With HSE06, we obtain for Al1 Ga1 In1 N4 Sc1 [#10] (remark: doubtful: it includes the strain energy of another functional's geometry) a ΔE_mix vs. P2/m ScIn2AlN4 and P2/m ScGa2AlN4 of -5.971 meV/atom.